When In$_3$AgZr$_4$ [I4/mmm] is calculated with r2SCAN, the interband ε2 (3 eV) is 14 and the interband ε2 (5 eV) is 11.
We ran r2SCAN+U shifted to the HSE06 gap on ZnV$_2$O$_{10}$P$_2$ [Fdd2] and found that its onset of direct absorption at 1 per μm is 3.23 eV, its calculated onset above band gap is 0.09 eV, its onset of direct absorption at 10 per μm is 4.71 eV, its direct absorption at 589 nm is 0.00 per μm and its efficiency of an ideal solar cell 0.5 μm thick by direct absorption is 2.5 %.
When AuCu3-type Sn$_3$Th is calculated with r2SCAN, the electrons per atom (filled shells, Sn 5p) is 2.4 and the band centre from the Fermi level (filled shells, Sn 5p) is -3.01 eV.
When FeTi2O5 [C2/c] is calculated with r2SCAN+U, the calculated band gap is 1.46 eV.
When Zn$_{12}$CuPd$_3$ [P4/mmm] is calculated with r2SCAN, the resistivity times mean free path along worst axis is 10.0 ×10⁻¹⁶ Ω m².
We ran r2SCAN+rVV10 on NpOCl$_2$ [Immm] and found that its hole density of states mass is 12 m_e, its effective density of valence states at 300 K is 1e+21 per cm³ and its distance to the next valence band of its spin is 0.06 eV.
We ran r2SCAN on TiPd6Au2 [C2/m] and found that its volume is 15.4 Å³ per atom.
We ran r2SCAN on Sn$_6$PtBa$_2$ [P-3m1] and found that its mean Bader charge (Ba) is 1.23 e, its mean Bader charge (Pt) is -1.21 e and its mean Bader charge (Sn) is -0.21 e.
When Cu$_5$Ni$_5$Sr$_2$ [Pmmm] is calculated with r2SCAN, the states at the Fermi level is 0.47 per eV per atom.
When CoY$_3$Si$_2$ [Pnma] is calculated with r2SCAN, the mean Bader charge (Y) is 1.56 e, the mean Bader charge (Co) is -1.07 e and the mean Bader charge (Si) is -1.80 e.
We ran r2SCAN+U on CoCuSrF$_6$ [C2] and found that its hole mass (along [10−1]) is 17 m_e.
When ZrYbSi$_2$O$_7$ [C2] is calculated with r2SCAN, the electrons per atom (filled shells, Yb 5d) is 0.8, the band centre from the valence band top (filled shells, Yb 5d) is -7.28 eV, the electrons per atom (filled shells, Yb 4f) is 13.8, the band centre from the valence band top (filled shells, Yb 4f) is -0.07 eV, the electrons per atom (filled shells, Zr 4d) is 1.7 and the band centre from the valence band top (filled shells, Zr 4d) is -7.72 eV.
When C12H8O3S [P-1] is calculated with r2SCAN+rVV10, the electrons per atom (filled shells, S 3p) is 1.7 and the band centre from the valence band top (filled shells, S 3p) is -7.19 eV.
We ran r2SCAN on PtRhSrGe$_2$ [I-4m2] and found that its volume is 19.3 Å³ per atom.
We ran r2SCAN+U on Fe$_7$Pb$_7$F$_{34}$ [P-1] and found that its nearest neighbours (Fe–F) is 1.89 Å and its nearest neighbours (Pb–F) is 2.42 Å.
We ran HSE06 on BiRh$_2$Hf$_2$Sb [Pm] and found that its calculated band gap is 1.35 eV.